DFT results

| Compound | Symmetry | Case | Theory | Remark | Result |
|---|---|---|---|---|---|
| the reaction Al(C2H5)3Cl* → Al(C2H5)2Cl* + C2H5* on Al/Ni-terminated NiAl(110) | - | - | rev-vdW-DF2 | this method missed its lab check | forward barrier E_a,fwd, referenced to the adsorbed reactant 0.44 eV |
| amorphous InGaZnO_x (In/Ga/Zn molar ratio 2/1/1) | - | O atom (bonded to 1 In and 2 Ga; 3.75 Å from the defect) at an O vacancy holding two H (charge +2; as one H on metal and a hydroxyl; the missing O was bonded to 3 In; nearest metals In at 1.9 Å, In at 2.1 Å, In at 2.3 Å, In at 3.1 Å and Ga at 3.3 Å) | DFT (r2SCAN) | not checked against measurements; a learned potential made the glass; without the cell's charged background, about 0.2 eV higher per unit of positive charge; with the core hole its sign may differ | initial-state ΔBE(O 1s) vs. the O mean in the defect-free film 0.17 eV; initial-state O 1s core-level binding energy shift relative to the same atom in the defect-free structure 0.12 eV |
| gas-phase reaction MnCp(C2Me2)(CO)2 → MnCp(C2Me2)(CO) + CO | - | C2Me2: 2-butyne | CCSD(T)//PBE0-D3(BJ) | a ground state's spin is unsure | bond-breaking enthalpy at 298 K 141.3 kJ mol⁻¹ |
| alpha-quartz SiO2 | P3221 | Ga on Si's site next to interstitial H, charge -1, spin 1/2, about C1 symmetry, nucleus: O with 1 Si at 1.57 Å and 1 Ga at 1.82 Å, 1.82 Å from the atom with the most spin | hybrid DFT (HSE06) | this charge is never the stable one | ¹⁷O hyperfine coupling (A_xx + A_yy + A_zz)/3 -93.7 MHz; ¹⁷O dipolar hyperfine coupling T (A∥ = a_iso + 2T) -10.3 MHz; ¹⁷O C_Q -4.82 MHz; asymmetry of the EFG tensor 0.27; net spin within the atom's Voronoi cell 0.072 electrons; site-projected net spin of s character (PAW sphere) 0.011 electrons |
| NiZnSb | F-43m | r2SCAN structure | HSE06 + Boltzmann transport with a constant mean free path | the same calculation in r2SCAN missed its lab check | 1/(e·abs(mean R_H)) at 295 K 3.32 ×10²² cm⁻³; 295 K Hall mobility per nm of MFP 1.90 cm2/V·s |
| amorphous Ga-Zn oxide (Ga:Zn = 1:2) | - | O atom (bonded to 4 Zn; 2.88 Å from the defect) at an O vacancy holding one H (charge -1; as H on metal; the missing O was bonded to 4 Zn; nearest metals Zn at 1.6 Å, Zn at 1.8 Å, Zn at 1.9 Å, Zn at 2.1 Å and Zn at 2.9 Å) | DFT (r2SCAN) | such values missed their lab check; a learned potential made the glass; it may ionize in a larger cell; metals trap two of the electrons, and in HSE06 such forms are almost never as stable as charge +1 | ¹⁷O quadrupolar coupling constant C_Q 2.08 MHz; asymmetry η_Q of the quadrupole coupling tensor 0.83 |
| single layer of SnS-type SnTe | - | +4% in-plane biaxial strain, relaxed starting from a polar phase | PBEsol with spin-orbit coupling | not checked against measurements | valence band maximum relative to the vacuum above (at 0.76 of the way from Γ to X) -4.475 eV; conduction band minimum relative to the vacuum above (at 0.80 of the way from Γ to X) -3.675 eV |
| the reaction CF2O* → CFO* + F* on W(110) | - | - | r2SCAN+rVV10//rev-vdW-DF2 | the same calculation in rev-vdW-DF2 missed its lab check; the saddle is mainly another motion than the bond's breaking | forward barrier E_a,fwd, referenced to the adsorbed reactant 0.26 eV; E_TS relative to the gas-phase reactant -1.36 eV |
| •Si≡Si_2O centre near the interface of Si(001)/SiO2/La:HfO2 | - | 0.4 Å into the Si from interface 4, the lower (001) face of Si against SiO2, total charge 0, reaction: Si• + H2 → Si-H + H | hybrid DFT (HSE06) | one path at one site in one model; the released atom ends up bonded, not free; this method missed its lab check | activation barrier in the forward direction 1.05 eV; reverse barrier 1.57 eV; reaction energy, ΔE -0.53 eV |
| CF3CHO/Rh(111) adsorption system | - | - | rev-vdW-DF2 | this method missed its lab check | adsorption energy E_ads (negative = bound) -1.24 eV; formation energy referenced to gas-phase H2O, CH4, HF and H2 3.55 eV |
| Cl loss from IrCl3⁺ to give IrCl2⁺ in the gas phase | - | - | ωB97M-V//ωB97X-D3(BJ) | not checked against measurements; a ground state's spin is unsure | ΔE of dissociation at 0 K 2.83 eV |
| gaseous CoHCl2⁺ | - | rearranged, cation of: dichlorohydridocobalt | ωB97M-V//ωB97X-D3(BJ) | - | ground-state multiplicity 4 |
| WS + F⁺ + 2e⁻ channel in the electron ionization of gas-phase WSF | - | - | CCSD(T)//ωB97X-D3(BJ) | not checked against measurements; a ground state's spin is unsure | 0 K thermochemical threshold energy 23.21 eV |
| Co3HfB2 | P6/mmm | r2SCAN lattice parameters and atomic positions | PBEsol + Boltzmann transport with a constant mean free path | not checked against measurements; the lattice has imaginary phonons at 295 K in one or more functionals | transverse ordinary magnetoresistance Δρ/ρ_0 (three-axis mean, B × mean free path = 100 T·nm) 2.1 %; transverse ordinary magnetoresistance Δρ/ρ_0 (three-axis mean, B × mean free path = 1000 T·nm) 41 %; orbital Δρ_∥/ρ_0 averaged over three axes at Bℓ = 100 T·nm 1.1 %; orbital Δρ_∥/ρ_0 averaged over three axes at Bℓ = 1000 T·nm 17 % |
| an interstitial O2 molecule in amorphous InGaZnO4 of low density (5.53 g/cm³) | - | at a site beside a void where it rests at charge 0 as a triplet O2 molecule, with O bonded to no metal, and O bonded to no metal | hybrid DFT (HSE06) | a learned potential made the glass; not checked against measurements, and a related check on crystals missed; one site in one model; includes a lasting rearrangement of the glass | effective electron correlation energy (U) 0.75 eV |
| the gas-phase dissociation Si(O)MeF⁻ → Si(O)Me⁻ + F | - | - | ωB97M-V//ωB97X-D3(BJ) | not checked against measurements | ΔE of dissociation at 0 K 5.20 eV |